DFT results

| compound | symmetry | theory | remark | calculated energy gap [eV] |
|---|---|---|---|---|
| orthorhombic Sr₂BaNa₃Sb₂As | Amm2, no. 38 | r²SCAN+rVV10 | - | 1.40 |
| rhombohedral BiLa₃S₆ | R-3, no. 148 | HSE06 | - | 3.07 |
| orthorhombic Si₂H₆S | Pbcn, no. 60 | HSE06 | - | 5.61 |
| rhombohedral ZrAc₃K₃S₈ | R-3m, no. 166 | HSE06 | - | 3.10 |
| monoclinic C₆H₁₀N₄ | P2₁/c, no. 14 | HSE06 | - | 3.83 |
| orthorhombic Cu₂KH₃ | Cmcm, no. 63 | HSE06 | - | 2.66 |
| orthorhombic SnAgRb₂Br₅ | Cmc2₁, no. 36 | HSE06 | - | 3.05 |
| orthorhombic Al₅Au₃Sc₂ | Cmc2₁, no. 36 | r2SCAN | - | 0.00 |
| orthorhombic Sr₂LiGe₃ | Pnnm, no. 58 | r2SCAN | - | 0.00 |
| YAgS2 | P3m1 | HSE06 | - | 3.14 |
| monoclinic Ca₂SrTeO₆ | P2₁/c, no. 14 | HSE06 | - | 5.14 |
| Ba4Pt2I | R-3m | r²SCAN+rVV10 | - | 0.00 |
| monoclinic Ba₇B₄S₁₃ | C2/c, no. 15 | HSE06 | - | 3.39 |
| GdHoAg2O4 | P-3m1 | HSE06 | 4f levels left out | 3.79 |
| rhombohedral Am₃Ce₅N₈ | R-3m, no. 166 | HSE06 | - | 0.00 |
| Rb4Mg3H10 | Cmce | HSE06 | - | 4.47 |